First-principles data

- FeRh, (110)-oriented film, t ≈ 10 Å, outermost Fe atoms replaced with In: DFT-PBEsol nearest-neighbor distance averaged over all atoms 2.549 Å, geometric thickness (center to center of the outermost atoms) 9.433 Å, substituent–host NN distance in the slab 2.652 Å
- InGaS₂ [R3m], 2D slab, number of layers: 4: PBE+D3(BJ) nearest-neighbor distance averaged over all atoms 2.446 Å, geometric thickness (center to center of the outermost atoms) 28.57 Å, average layer-to-layer distance 7.875 Å
- Mg3RuC4 [Immm], (100) surface, 6.8 Å film: DFT-PBEsol nearest-neighbor distance averaged over all atoms 1.796 Å, distance between the top and bottom atomic planes of the slab 5.471 Å, minimum atomic pair distance r_min 1.300 Å
- r-BN [R3m], 2D slab, number of layers: 2: rev-vdW-DF2 nearest-neighbor distance averaged over all atoms 1.451 Å, geometric thickness (center to center of the outermost atoms) 3.286 Å, average layer-to-layer distance 3.285 Å
- LiNiO6I [P312], (11-20) surface, 7.5 Å film: DFT-PBE nearest-neighbor distance averaged over all atoms 1.866 Å, distance between the top and bottom atomic planes of the slab 7.827 Å, minimum atomic pair distance r_min 1.712 Å
- MnP-type VAs(001), 6.3 Å thick layer: DFT-PBE nearest-neighbor distance averaged over all atoms 2.456 Å, distance between the top and bottom atomic planes of the slab 5.765 Å, minimum atomic pair distance r_min 2.432 Å
- ScInN2 [R-3m], (11-20) surface, 8.2 Å film: DFT-PBE nearest-neighbor distance averaged over all atoms 2.196 Å, distance between the top and bottom atomic planes of the slab 6.619 Å, minimum atomic pair distance r_min 2.075 Å
- ZnGeN₂(010) [P2₁/c], 6.4 Å thick layer: DFT-PBEsol nearest-neighbor distance averaged over all atoms 1.852 Å, distance between the top and bottom atomic planes of the slab 4.906 Å, minimum atomic pair distance r_min 1.764 Å
- CoNiB₂(001) [P2₁/m], 5.3 Å thick layer: DFT-PBEsol nearest-neighbor distance averaged over all atoms 1.891 Å, distance between the top and bottom atomic planes of the slab 4.111 Å, minimum atomic pair distance r_min 1.789 Å
- Ag₃Cu₂AuIn₂ [Pmm2]: DFT-PBEsol (remark: doubtful) nearest-neighbor distance averaged over all atoms 2.761 Å, lattice constant b 8.807 Å, length of lattice vector c 5.169 Å, average distance from Cu to its 10 nearest neighbors 2.848 Å
- monoclinic CoGe [C2/m], (100) surface, 17.1 Å film: DFT-PBEsol nearest-neighbor distance averaged over all atoms 2.349 Å, distance between the top and bottom atomic planes of the slab 15.73 Å, minimum atomic pair distance r_min 2.275 Å
- Si₂CGe(100) [Pmn2₁], 5.0 Å thick layer: DFT-PBE nearest-neighbor distance averaged over all atoms 2.002 Å, distance between the top and bottom atomic planes of the slab 4.556 Å, minimum atomic pair distance r_min 1.813 Å